Q: What does rMS-RPBEl give for PuOF (P4/nmm)?
A: The largest local spin magnetic moment μ_spin is 5.017 μB.

Task: estimate the r2SCAN result for the (100) surface of La2Se3 (P21/m) (8.2 Å film).
Answer: surface energy 0.46 J/m2

Q: What does PET-OMAD-S (machine-learned potential) give for the gold tin antimonide Au2Sn2Sb (Cmc21)?
A: The lowest zone-centre optic mode frequency (negative when imaginary) is 24.84 cm⁻¹.

Q: What does PBEsol give for a (110) film of SrMgLaIn (about 14 Å thick, with Pb for the outermost In)?
A: The mean NN distance is 3.330 angstrom, the thickness excluding van der Waals radii is 11.64 angstrom and the substituent–host nearest-neighbor distance in the film is 3.200 angstrom.

Task: estimate the r2SCAN result for CsAgRuCl6 (P312).
Answer: net spin moment 0.22 Bohr magnetons per atom

Task: estimate the HSE06 result for the point defect Cu_Mg in potassium magnesium antimonide KMg4Sb3 (P4/mmm) (on 1 of 16 sublattice sites).
Answer: computed max. energy gap near E_F 0.672 eV and largest local spin magnetic moment μ_spin 0.234 μB

Q: What does MACE-MPA-0 (machine-learned potential) give for ZrIn2 (I41/amd)?
A: The average volume per atom is 22.5 Å^3/atom.

Task: estimate the optPBE-vdW result for a (110) slab of La5ScZn4 intermetallic (~8 Å thick).
Answer: work function φ 3.30 eV

Task: estimate the r2SCAN+rVV10 result for a 2D sheet of platinum sulfide PtS2 (Pbca) (2 monolayers).
Answer: IP 5.63 eV

Task: estimate the PET-OMat-S (machine-learned potential) result for the (10-11) surface plane of BaMg2Ag2Ga2 intermetallic (R-3m) (11.6 Å thick).
Answer: surface energy 0.80 J/m2

Task: estimate the optPBE-vdW result for Y4ON (F222).
Answer: electronic density of states near the Fermi level (within about 0.4 eV) 0.747 states/eV per atom

Task: estimate the r2SCAN result for the (010) surface plane of CaMg5Pt6 intermetallic (Cmmm) (6.4 Å thick).
Answer: mean NN distance 2.708 angstrom, vertical distance between the film's topmost and bottommost nuclei 4.682 angstrom and min. internuclear distance 2.633 angstrom

Q: What does TM give for the point defect H_i (q = 0) in niobium silicide NbSi (P213) (32 atoms/cell)?
A: The electronic density of states near the Fermi level (within about 0.4 eV) is 0.444 states/eV per atom.

Q: What does PBEsol give for the (101) surface of La4PdNi (P4/mcc) (7.1 Å film)?
A: The work function φ is 2.92 eV.

Task: estimate the HSE06 result for the (11-20) surface of FeCo4Ni (P3m1) (6.1 Å film) (remark: doubtful: the cells may differ in a second way, such as a distortion that only some of them made, so their differences needn't come from the stated change).
Answer: electronic density of states near the Fermi level (within about 0.2 eV) 0.225 states/eV per atom and spin polarisation of the electronic states near the Fermi level -9.92 %

Q: What does HSE06 give for the (100) surface plane of Ni3Cu2Ga intermetallic (Cmmm) (7.3 Å thick)?
A: The computed band gap E_g is 0.00 eV.

Task: estimate the r2SCAN result for a (111) slab of NbW intermetallic (roughly 7 Å in thickness, outermost Nb sites occupied by V) (remark: doubtful).
Answer: work function φ 3.93 eV

Task: estimate the PBEsol result for the (010) surface plane of ordered Ta0.5Nb0.5Ge2 (C2/m) (10.1 Å thick).
Answer: surface energy 2.15 J/m2

Task: estimate the HSE06 result for the (001) surface of YCoGe2 (Cmcm) (6.1 Å film).
Answer: computed band gap E_g 0.00 eV

Q: What does PBEsol give for ScAu5 intermetallic (C2/m)?
A: The K_0 is 154 GPa.

Task: estimate the PBEsol result for the lanthanum indium zinc selenide LaInZnSe3 (P21/m).
Answer: average volume per atom 28.8 Å^3/atom

Task: estimate the HSE06 result for ordered Hf1.5Zr0.5Rh (P4/mmm) (remark: doubtful: it includes the strain energy of another functional's geometry).
Answer: E_f -0.68 eV per atom

Q: What does HSE06 give for Ba5Sn2Bi intermetallic (I4/mcm)?
A: The electronic density of states near the Fermi level (within about 0.4 eV) is 0.372 states/eV per atom.

Q: What does SOGGA11 give for ZrHfSbAs (P-3m1)?
A: The electronic density of states near the Fermi level (within about 0.4 eV) is 0.313 states/eV per atom.